B2 TiRh by LAK (remark: not checked against measurements; the lattice has imaginary phonons at 295 K in one or more functionals) => A<sub>FS</sub> (sum of spin-up and spin-down) 56.4 Å⁻², average carrier speed at the Fermi level 4.25 ×10⁵ m/s, Fermi-level DOS per atom 1.36 states/(eV atom)
LuRu<sub>3</sub>B<sub>2</sub> (#191) by DFT-r2SCAN (remark: not checked against measurements; the lattice has imaginary phonons at 295 K in one or more functionals) => A<sub>FS</sub> (sum of spin-up and spin-down) 27.4 Å⁻², average carrier speed at the Fermi level 4.66 ×10⁵ m/s, Fermi-level DOS per atom 0.578 states/(eV atom)
ditantalum silicide (#140) by TASK (remark: not checked against measurements) => A<sub>FS</sub> (sum of spin-up and spin-down) 19.2 Å⁻², average carrier speed at the Fermi level 4.87 ×10⁵ m/s, Fermi-level DOS per atom 0.453 states/(eV atom)
A15 Mo<sub>3</sub>Al (#223) by DFT-HSE06 (remark: not checked against measurements) => A<sub>FS</sub> (sum of spin-up and spin-down) 21.5 Å⁻², average carrier speed at the Fermi level 5.96 ×10⁵ m/s, Fermi-level DOS per atom 0.374 states/(eV atom)